Relaxed structures from a DFT study of Ca on Ga's site at the threading edge (a-type) dislocation in GaN (P63mc)

They can include metastable forms and reference structures, such as a clean host or a free molecule. Learned potentials proposed many of the starting structures, and made any amorphous part.

The defect in the dipole's cell (CaGa339N340, net moment 1 μB), relaxed in r2SCAN:
680
Lattice="27.1075 0 -0.0001 1.6682 27.6389 -0.0003 0 0 10.3674" pbc="T T T"
Ga 19.467 0.192 -0.001
Ga 22.84 0.236 0.005
Ga 16.083 0.313 0.004
Ga 26.237 0.381 0.004
Ga 12.688 0.506 0.001
Ga 2.535 0.558 0.002
Ga 5.931 0.703 0.001
Ga 9.294 0.686 0.001
Ga 21.147 2.906 -0.001
Ga 24.479 2.972 -0.001
Ga 0.742 3.113 -0.001
Ga 7.62 3.466 0
Ga 25.628 16.944 0.002
Ga 1.498 17.198 0
Ga 4.541 17.359 0
Ga 23.967 19.647 0.038
Ga 26.94 19.911 0.004
Ga 2.916 20.074 0.003
Ga 6.048 20.163 0
Ga 9.192 20.174 -0.001
Ga 24.863 22.525 0.038
Ga 28.187 22.721 0.01
Ga 14.116 22.783 -0.001
Ga 4.356 22.854 0.002
Ga 7.613 22.914 0
Ga 10.86 22.89 -0.001
Ga 22.822 25.128 0.005
Ga 19.407 25.168 0.001
Ga 26.292 25.285 0.007
Ga 15.965 25.371 0
Ga 2.586 25.464 0.003
Ga 5.944 25.597 0.001
Ga 9.266 25.632 0
Ga 12.59 25.555 -0.001
Ga 21.184 19.037 0.13
N 18.028 8.434 1.946
N 21.159 8.383 1.946
N 24.295 8.424 1.946
N 14.935 8.572 1.944
N 27.405 8.559 1.945
N 3.325 8.78 1.936
N 11.918 8.787 1.935
N 6.144 9.181 1.886
N 9.102 9.182 1.886
N 19.632 11.184 1.937
N 22.698 11.173 1.937
N 16.595 11.318 1.938
N 25.747 11.288 1.938
N 1.637 11.511 1.937
N 13.605 11.534 1.936
N 4.57 11.812 1.921
N 10.675 11.82 1.92
N 7.623 11.936 1.916
N 21.168 13.928 1.925
N 18.155 14.05 1.929
N 24.192 14.006 1.93
N 27.168 14.25 1.937
N 15.182 14.29 1.935
N 3.035 14.503 1.934
N 12.208 14.523 1.932
N 6.081 14.649 1.931
N 9.165 14.655 1.93
N 19.687 16.743 1.916
N 22.667 16.69 1.912
N 16.752 17.041 1.933
N 25.6 16.981 1.937
N 1.481 17.221 1.94
N 13.76 17.255 1.936
N 4.531 17.372 1.94
N 7.622 17.428 1.939
N 10.712 17.388 1.938
N 21.202 19.465 1.878
N 18.412 19.777 1.932
N 26.935 19.928 1.939
N 15.404 19.978 1.934
N 2.911 20.078 1.945
N 12.321 20.111 1.942
N 6.045 20.164 1.946
N 9.192 20.176 1.945
N 19.469 0.163 1.969
N 22.831 0.195 1.973
N 16.092 0.276 1.97
N 26.232 0.343 1.967
N 2.531 0.522 1.966
N 12.692 0.475 1.967
N 5.93 0.68 1.97
N 9.295 0.664 1.971
N 17.83 2.92 1.963
N 21.145 2.884 1.963
N 24.475 2.943 1.963
N 0.742 3.081 1.963
N 14.481 3.05 1.964
N 4.158 3.272 1.968
N 11.078 3.254 1.968
N 7.62 3.455 1.982
N 19.523 5.626 1.956
N 22.78 5.628 1.956
N 16.26 5.704 1.958
N 26.06 5.709 1.958
N 2.28 5.868 1.962
N 12.953 5.862 1.962
N 5.697 6.14 1.973
N 9.546 6.137 1.973
N 23.947 19.72 1.954
N 24.782 22.494 1.989
N 17.481 22.564 1.965
N 28.16 22.697 1.964
N 4.348 22.836 1.957
N 14.134 22.767 1.957
N 7.611 22.9 1.955
N 10.864 22.877 1.955
N 19.398 25.121 1.978
N 22.839 25.067 1.986
N 26.289 25.245 1.971
N 15.965 25.342 1.964
N 2.581 25.429 1.964
N 12.592 25.531 1.963
N 5.941 25.572 1.963
N 9.265 25.611 1.963
N 21.098 22.282 2.295
Ga 19.48 2.016 2.592
Ga 22.818 2.043 2.595
Ga 16.13 2.123 2.593
Ga 26.19 2.179 2.594
Ga 12.74 2.318 2.594
Ga 2.486 2.36 2.596
Ga 5.916 2.537 2.599
Ga 9.319 2.523 2.598
Ga 21.151 4.727 2.591
Ga 17.873 4.763 2.591
Ga 24.437 4.782 2.592
Ga 0.653 4.914 2.592
Ga 14.569 4.89 2.591
Ga 4.046 5.106 2.597
Ga 11.191 5.092 2.596
Ga 7.623 5.319 2.634
Ga 16.433 7.543 2.592
Ga 19.577 7.466 2.591
Ga 22.74 7.467 2.591
Ga 25.896 7.545 2.592
Ga 1.903 7.688 2.593
Ga 13.335 7.687 2.592
Ga 4.92 7.899 2.592
Ga 10.326 7.898 2.592
Ga 21.162 10.215 2.59
Ga 18.075 10.268 2.59
Ga 24.255 10.257 2.591
Ga 15.03 10.412 2.589
Ga 27.316 10.395 2.591
Ga 3.208 10.618 2.587
Ga 12.039 10.628 2.585
Ga 6.125 10.97 2.585
Ga 9.123 10.972 2.585
Ga 19.63 13.006 2.586
Ga 22.699 12.993 2.587
Ga 25.747 13.116 2.589
Ga 16.6 13.151 2.586
Ga 1.627 13.352 2.587
Ga 13.622 13.378 2.584
Ga 4.595 13.622 2.588
Ga 10.654 13.632 2.587
Ga 7.625 13.734 2.587
Ga 21.164 15.733 2.58
Ga 24.211 15.82 2.586
Ga 18.138 15.872 2.582
Ga 15.188 16.135 2.583
Ga 27.169 16.09 2.587
Ga 3.047 16.329 2.59
Ga 12.2 16.351 2.587
Ga 6.09 16.466 2.59
Ga 9.159 16.472 2.589
Ga 22.637 18.493 2.574
Ga 19.725 18.562 2.573
Ga 25.519 18.824 2.588
Ga 16.839 18.891 2.579
Ga 1.414 19.056 2.591
Ga 13.825 19.092 2.585
Ga 4.501 19.2 2.59
Ga 10.741 19.218 2.588
Ga 7.622 19.255 2.589
Ga 19.136 21.532 2.56
Ga 26.55 21.73 2.587
Ga 15.739 21.793 2.569
Ga 2.743 21.902 2.587
Ga 12.467 21.94 2.584
Ga 5.997 21.994 2.588
Ga 9.231 22.007 2.587
Ga 21.104 24.179 2.611
Ga 24.612 24.327 2.595
Ga 17.625 24.398 2.577
Ga 28.036 24.524 2.592
Ga 14.234 24.6 2.586
Ga 4.293 24.669 2.591
Ga 7.61 24.737 2.59
Ga 10.91 24.714 2.589
Ga 22.82 26.931 2.597
Ga 19.428 26.983 2.585
Ga 26.232 27.083 2.596
Ga 16.019 27.183 2.59
Ga 2.534 27.262 2.594
Ga 5.927 27.414 2.593
Ga 12.626 27.375 2.592
Ga 9.276 27.458 2.593
Ga 7.623 8.452 2.715
Ga 23.116 21.449 2.653
N 21.152 4.743 4.549
N 17.877 4.78 4.55
N 24.435 4.8 4.549
N 16.442 7.54 4.536
N 19.58 7.468 4.539
N 22.738 7.47 4.539
N 25.888 7.544 4.537
N 1.884 7.679 4.531
N 13.355 7.676 4.531
N 4.885 7.874 4.521
N 10.362 7.871 4.521
N 7.624 8.157 4.508
N 21.161 10.209 4.532
N 24.259 10.249 4.532
N 18.071 10.258 4.531
N 15.025 10.395 4.53
N 27.322 10.379 4.531
N 3.218 10.598 4.526
N 12.031 10.608 4.526
N 6.141 10.927 4.503
N 9.109 10.929 4.502
N 19.624 12.994 4.523
N 22.704 12.982 4.524
N 16.589 13.134 4.525
N 25.761 13.098 4.527
N 1.646 13.327 4.528
N 13.607 13.355 4.527
N 4.612 13.598 4.52
N 10.639 13.607 4.519
N 7.626 13.712 4.516
N 21.163 15.717 4.51
N 24.225 15.798 4.517
N 18.132 15.858 4.516
N 15.178 16.111 4.526
N 27.188 16.06 4.527
N 3.062 16.308 4.53
N 12.189 16.33 4.527
N 6.096 16.451 4.527
N 9.155 16.457 4.527
N 22.66 18.448 4.49
N 19.726 18.543 4.497
N 25.544 18.777 4.521
N 16.838 18.864 4.52
N 1.424 19.037 4.537
N 13.822 19.074 4.532
N 4.505 19.191 4.536
N 7.623 19.248 4.536
N 10.739 19.207 4.535
N 19.011 21.554 4.542
N 15.713 21.796 4.538
N 2.749 21.909 4.547
N 12.462 21.943 4.544
N 5.998 22.001 4.546
N 9.23 22.012 4.545
N 19.48 2.04 4.559
N 22.819 2.067 4.558
N 16.126 2.159 4.556
N 26.191 2.211 4.555
N 2.487 2.393 4.559
N 12.737 2.352 4.559
N 9.316 2.547 4.568
N 5.917 2.561 4.568
N 0.647 4.937 4.55
N 14.574 4.911 4.551
N 4.041 5.133 4.559
N 11.195 5.118 4.559
N 7.622 5.33 4.593
N 23.28 21.41 4.597
N 26.579 21.734 4.552
N 21.055 24.279 4.609
N 17.605 24.442 4.553
N 24.613 24.355 4.57
N 14.227 24.625 4.552
N 28.036 24.553 4.557
N 4.294 24.692 4.554
N 10.907 24.732 4.552
N 7.611 24.755 4.552
N 19.414 27.04 4.558
N 22.818 26.952 4.571
N 26.234 27.116 4.561
N 16.011 27.223 4.557
N 2.536 27.297 4.557
N 5.929 27.442 4.558
N 12.621 27.403 4.558
N 9.275 27.481 4.559
Ga 23.967 19.678 5.142
Ga 20.698 22.446 5.13
Ga 19.465 0.19 5.187
Ga 22.83 0.22 5.186
Ga 16.081 0.318 5.183
Ga 26.233 0.378 5.186
Ga 12.686 0.509 5.184
Ga 2.534 0.557 5.185
Ga 5.93 0.703 5.185
Ga 9.294 0.686 5.184
Ga 17.83 2.942 5.182
Ga 21.146 2.904 5.183
Ga 24.475 2.966 5.183
Ga 0.741 3.112 5.183
Ga 14.478 3.08 5.181
Ga 4.158 3.306 5.182
Ga 11.076 3.287 5.181
Ga 7.62 3.466 5.184
Ga 19.526 5.635 5.18
Ga 22.779 5.638 5.18
Ga 16.265 5.713 5.177
Ga 26.055 5.721 5.178
Ga 2.272 5.88 5.173
Ga 12.96 5.873 5.172
Ga 5.699 6.166 5.169
Ga 9.543 6.163 5.169
Ga 18.03 8.427 5.18
Ga 21.158 8.379 5.181
Ga 24.294 8.419 5.181
Ga 27.401 8.546 5.181
Ga 14.94 8.558 5.18
Ga 3.318 8.759 5.179
Ga 11.927 8.765 5.179
Ga 6.176 9.125 5.158
Ga 9.072 9.125 5.157
Ga 19.628 11.172 5.18
Ga 22.701 11.161 5.181
Ga 16.587 11.302 5.179
Ga 25.756 11.271 5.181
Ga 1.649 11.488 5.178
Ga 13.595 11.511 5.177
Ga 4.592 11.783 5.174
Ga 10.655 11.791 5.173
Ga 7.625 11.911 5.172
Ga 21.166 13.914 5.179
Ga 18.144 14.035 5.177
Ga 24.204 13.986 5.18
Ga 27.189 14.222 5.178
Ga 15.166 14.268 5.176
Ga 3.055 14.479 5.18
Ga 12.192 14.5 5.178
Ga 6.09 14.632 5.178
Ga 9.159 14.638 5.178
Ga 19.684 16.725 5.174
Ga 22.676 16.661 5.178
Ga 16.739 17.023 5.174
Ga 25.622 16.95 5.175
Ga 1.496 17.198 5.182
Ga 13.75 17.235 5.179
Ga 4.54 17.359 5.182
Ga 7.624 17.418 5.181
Ga 10.707 17.375 5.181
Ga 18.416 19.758 5.171
Ga 26.935 19.912 5.185
Ga 15.411 19.965 5.18
Ga 2.914 20.074 5.184
Ga 12.324 20.105 5.181
Ga 6.047 20.163 5.183
Ga 9.194 20.174 5.182
Ga 24.81 22.503 5.15
Ga 17.406 22.606 5.171
Ga 28.17 22.717 5.172
Ga 14.124 22.782 5.175
Ga 4.352 22.853 5.181
Ga 7.613 22.913 5.182
Ga 10.864 22.889 5.18
Ga 22.833 25.085 5.203
Ga 19.348 25.204 5.193
Ga 26.285 25.277 5.19
Ga 15.952 25.381 5.183
Ga 2.583 25.462 5.186
Ga 5.943 25.596 5.184
Ga 9.265 25.631 5.183
Ga 12.589 25.554 5.182
Ga 21.225 19.284 5.314
N 26.234 0.345 7.149
N 2.533 0.525 7.149
N 12.686 0.481 7.15
N 17.83 2.919 7.147
N 21.145 2.882 7.147
N 24.474 2.94 7.146
N 0.742 3.082 7.147
N 14.479 3.054 7.147
N 19.524 5.626 7.14
N 22.78 5.628 7.14
N 16.261 5.705 7.141
N 26.059 5.709 7.141
N 2.279 5.868 7.145
N 12.953 5.864 7.145
N 18.029 8.435 7.129
N 21.158 8.384 7.13
N 24.295 8.425 7.13
N 14.936 8.573 7.128
N 27.404 8.558 7.128
N 3.326 8.778 7.119
N 11.918 8.787 7.119
N 6.144 9.181 7.07
N 9.102 9.182 7.07
N 19.633 11.188 7.12
N 22.697 11.175 7.121
N 16.597 11.321 7.121
N 25.746 11.288 7.122
N 1.639 11.506 7.12
N 13.605 11.533 7.119
N 4.571 11.81 7.105
N 10.675 11.82 7.104
N 7.624 11.936 7.099
N 21.168 13.94 7.11
N 24.189 14.01 7.113
N 18.16 14.061 7.112
N 27.175 14.235 7.119
N 15.182 14.288 7.118
N 3.037 14.499 7.117
N 12.208 14.521 7.115
N 6.082 14.647 7.114
N 9.165 14.654 7.114
N 22.663 16.714 7.098
N 19.698 16.777 7.096
N 25.624 16.944 7.113
N 16.746 17.037 7.113
N 1.488 17.213 7.123
N 13.758 17.252 7.119
N 4.535 17.37 7.123
N 7.624 17.427 7.122
N 10.712 17.387 7.121
N 21.219 19.591 7.127
N 24.044 19.599 7.075
N 18.372 19.767 7.09
N 26.967 19.919 7.129
N 15.387 19.978 7.12
N 2.928 20.079 7.127
N 12.313 20.112 7.125
N 6.051 20.165 7.129
N 9.191 20.176 7.128
N 20.503 22.489 7.091
N 24.953 22.521 7.12
N 17.346 22.598 7.124
N 28.22 22.713 7.131
N 4.366 22.842 7.137
N 14.097 22.775 7.132
N 7.613 22.903 7.137
N 10.854 22.88 7.136
N 2.589 25.436 7.146
N 15.943 25.358 7.147
N 12.584 25.537 7.145
N 5.943 25.575 7.146
N 9.263 25.614 7.146
N 19.465 0.155 7.157
N 22.829 0.188 7.152
N 16.085 0.284 7.15
N 5.93 0.682 7.154
N 9.293 0.667 7.154
N 4.158 3.273 7.151
N 11.076 3.256 7.152
N 7.619 3.457 7.165
N 5.697 6.139 7.156
N 9.546 6.138 7.156
N 22.84 25.035 7.167
N 19.341 25.153 7.155
N 26.298 25.249 7.155
Ga 19.731 18.604 7.739
Ga 19.481 2.015 7.778
Ga 22.818 2.04 7.778
Ga 16.126 2.13 7.779
Ga 26.191 2.181 7.778
Ga 12.738 2.322 7.779
Ga 2.487 2.362 7.78
Ga 5.916 2.539 7.782
Ga 9.318 2.525 7.782
Ga 21.15 4.726 7.775
Ga 17.874 4.763 7.775
Ga 24.436 4.781 7.775
Ga 0.653 4.915 7.776
Ga 14.569 4.892 7.775
Ga 4.046 5.107 7.78
Ga 11.19 5.094 7.78
Ga 7.622 5.32 7.818
Ga 16.434 7.544 7.775
Ga 19.577 7.466 7.775
Ga 22.739 7.467 7.775
Ga 25.895 7.544 7.776
Ga 1.903 7.688 7.777
Ga 13.335 7.688 7.776
Ga 4.92 7.898 7.776
Ga 10.326 7.899 7.775
Ga 21.161 10.216 7.773
Ga 18.076 10.27 7.773
Ga 24.254 10.258 7.774
Ga 15.032 10.414 7.772
Ga 27.315 10.394 7.774
Ga 3.21 10.615 7.771
Ga 12.039 10.628 7.769
Ga 6.126 10.969 7.769
Ga 9.124 10.972 7.769
Ga 19.631 13.011 7.768
Ga 22.698 12.996 7.77
Ga 25.745 13.116 7.771
Ga 16.604 13.156 7.768
Ga 1.632 13.343 7.771
Ga 13.622 13.376 7.768
Ga 4.598 13.62 7.772
Ga 10.654 13.631 7.771
Ga 7.626 13.733 7.771
Ga 21.162 15.747 7.762
Ga 24.207 15.823 7.765
Ga 18.147 15.886 7.757
Ga 15.185 16.13 7.767
Ga 27.188 16.065 7.773
Ga 3.055 16.324 7.774
Ga 12.199 16.349 7.771
Ga 6.093 16.464 7.773
Ga 9.159 16.471 7.772
Ga 22.636 18.517 7.75
Ga 25.596 18.75 7.781
Ga 16.815 18.877 7.769
Ga 1.445 19.046 7.776
Ga 13.812 19.088 7.77
Ga 4.512 19.198 7.774
Ga 10.736 19.216 7.772
Ga 7.624 19.254 7.773
Ga 18.855 21.533 7.784
Ga 26.69 21.736 7.778
Ga 15.665 21.797 7.772
Ga 2.779 21.904 7.773
Ga 12.446 21.941 7.769
Ga 6.005 21.994 7.772
Ga 9.227 22.007 7.771
Ga 21.055 24.283 7.811
Ga 24.639 24.328 7.792
Ga 17.578 24.412 7.782
Ga 28.051 24.533 7.777
Ga 14.219 24.606 7.772
Ga 4.299 24.673 7.774
Ga 7.611 24.738 7.774
Ga 10.905 24.716 7.773
Ga 22.824 26.926 7.785
Ga 19.411 27.01 7.793
Ga 26.236 27.087 7.779
Ga 16.009 27.194 7.778
Ga 2.537 27.267 7.778
Ga 5.928 27.417 7.777
Ga 12.622 27.38 7.776
Ga 9.275 27.46 7.776
Ga 7.624 8.451 7.899
Ga 23.785 21.262 7.887
N 19.66 18.477 9.65
N 19.48 2.045 9.741
N 22.827 2.079 9.74
N 16.124 2.158 9.741
N 26.194 2.214 9.739
N 2.488 2.394 9.742
N 12.737 2.35 9.744
N 21.152 4.744 9.733
N 17.876 4.78 9.733
N 24.437 4.804 9.732
N 0.648 4.939 9.734
N 14.574 4.911 9.735
N 4.042 5.134 9.743
N 11.194 5.117 9.743
N 16.441 7.539 9.72
N 19.58 7.467 9.722
N 22.738 7.47 9.722
N 25.889 7.545 9.72
N 1.885 7.679 9.715
N 13.354 7.674 9.715
N 4.885 7.873 9.704
N 10.361 7.87 9.704
N 7.624 8.157 9.691
N 21.162 10.206 9.715
N 24.26 10.247 9.715
N 18.07 10.255 9.715
N 15.022 10.391 9.713
N 27.324 10.377 9.714
N 3.219 10.597 9.71
N 12.029 10.606 9.709
N 6.141 10.927 9.686
N 9.109 10.928 9.686
N 19.622 12.988 9.706
N 22.706 12.977 9.707
N 16.581 13.123 9.707
N 25.766 13.092 9.709
N 1.648 13.325 9.713
N 13.602 13.35 9.71
N 4.613 13.597 9.704
N 10.637 13.606 9.703
N 7.625 13.711 9.699
N 21.161 15.707 9.694
N 18.106 15.829 9.692
N 24.241 15.783 9.695
N 15.165 16.099 9.709
N 27.193 16.056 9.713
N 3.065 16.308 9.713
N 12.184 16.328 9.711
N 6.097 16.45 9.711
N 9.153 16.456 9.711
N 22.693 18.42 9.657
N 16.806 18.833 9.708
N 25.547 18.77 9.717
N 1.429 19.035 9.72
N 13.809 19.07 9.716
N 4.507 19.19 9.721
N 7.622 19.248 9.72
N 10.734 19.206 9.719
N 23.446 21.382 9.711
N 18.868 21.471 9.707
N 26.614 21.742 9.742
N 15.679 21.799 9.736
N 2.759 21.91 9.734
N 12.451 21.945 9.73
N 6 22.001 9.73
N 9.227 22.012 9.729
N 17.613 24.43 9.746
N 21.108 24.386 9.724
N 14.226 24.626 9.738
N 28.044 24.554 9.741
N 4.296 24.693 9.738
N 10.906 24.733 9.736
N 7.611 24.755 9.736
N 26.24 27.123 9.744
N 16.011 27.22 9.743
N 2.539 27.299 9.741
N 5.93 27.443 9.742
N 12.62 27.404 9.743
N 9.275 27.482 9.743
N 9.315 2.547 9.752
N 5.917 2.562 9.752
N 7.622 5.33 9.777
N 24.625 24.359 9.755
N 19.408 27.043 9.754
N 22.844 26.994 9.75
Ga 6.176 9.125 10.342
Ga 9.072 9.125 10.341
Ca 21.137 22.135 10.289
Ga 17.829 2.942 10.366
Ga 14.478 3.079 10.366
Ga 4.159 3.306 10.366
Ga 11.076 3.285 10.365
Ga 19.525 5.635 10.363
Ga 22.78 5.639 10.363
Ga 16.264 5.713 10.361
Ga 26.057 5.722 10.362
Ga 2.274 5.88 10.357
Ga 12.959 5.872 10.356
Ga 5.7 6.167 10.353
Ga 9.543 6.162 10.353
Ga 18.029 8.424 10.364
Ga 21.159 8.377 10.364
Ga 24.295 8.418 10.365
Ga 27.402 8.545 10.365
Ga 14.938 8.555 10.364
Ga 3.318 8.758 10.364
Ga 11.926 8.764 10.363
Ga 19.627 11.167 10.364
Ga 22.701 11.157 10.365
Ga 16.583 11.294 10.363
Ga 25.758 11.267 10.365
Ga 1.65 11.487 10.363
Ga 13.593 11.508 10.361
Ga 4.592 11.783 10.358
Ga 10.655 11.791 10.357
Ga 7.625 11.911 10.355
Ga 21.165 13.902 10.362
Ga 18.134 14.015 10.361
Ga 24.21 13.974 10.365
Ga 27.191 14.22 10.365
Ga 15.161 14.26 10.36
Ga 3.056 14.479 10.364
Ga 12.19 14.499 10.361
Ga 6.09 14.632 10.362
Ga 9.158 14.638 10.362
Ga 22.693 16.624 10.361
Ga 19.651 16.672 10.359
Ga 16.725 17.008 10.359
Ga 13.745 17.233 10.362
Ga 7.623 17.418 10.365
Ga 10.705 17.375 10.365
Ga 18.384 19.739 10.36
Ga 15.4 19.963 10.36
Ga 12.319 20.106 10.365
Ga 17.428 22.573 10.364
